Calculated properties

## BaMnSn (P4/nmm)
LDA results
net spin moment: 0.00 μB/atom

## RuAg (P3m1)
HSE06 results
net spin moment: 0.25 μB/atom

## PtMn (P4/mmm)
SCAN results
net spin moment: 0.00 μB/atom

## Ca2Co3Au (R-3m)
r2SCAN+rVV10 results
net spin moment: 0.66 μB/atom

## AgCoPd2As2 (P-4m2), on the lattice of RhCoPd2As2
r2SCAN results
net spin moment: 0.24 μB/atom

## BaIrPdO6 (P312), -2.4% biaxial strain in the (0001) plane, other dimensions held
HSE06 results
net spin moment: 0.33 μB/atom

## EuY2O4I (P4/mmm), on the lattice of EuSb2O4I
HSE06 results
net spin moment: 0.75 μB/atom

## Co2FeSi (Fm-3m)
PBEsol+SOC results
net spin moment: 1.33 μB/atom
measured: saturation moment per atom 1.5 μB (L2_1 Heusler)

## paramontroseite vanadium dioxide, +1.2% biaxial strain in the (010) plane
HSE06 results
net spin moment: 0.33 μB/atom

## HfVF6 (Fm-3m), on the lattice of HfNbF6
HSE06 results
net spin moment: 0.38 μB/atom

## GdCuO2 (P63/mmc)
DD-r2SCANH results
net spin moment: 1.75 μB/atom

## FrMnBr2Cl (Cmcm)
r2SCAN+rVV10 results
remark: not the ground state
net spin moment: 1.00 μB/atom

## CuV2O6 (copper metavanadate) (P-1), -0.5% uniaxial strain along [001]
rev-vdW-DF2+U results
net spin moment: 0.11 μB/atom

## MnGa4 (Im-3m), at 8 GPa
vdW-DF2 results
net spin moment: 0.00 μB/atom

## Ir10CoNi (I4/mmm)
LAK results
net spin moment: 0.35 μB/atom

## Mg3Mn3Se4Te2 (P3m1), +3% biaxial strain in the (0001) plane, other dimensions held
LDA results
remark: not the ground state
net spin moment: 1.25 μB/atom